First-principles data

r2SCAN+D4 predicts that Cd3Se2S (Cmc21) (remark: doubtful: it includes the strain energy of another functional's geometry) has an energy of mixing from CdS and CdSe in the P63mc structure of 1.751 meV/atom.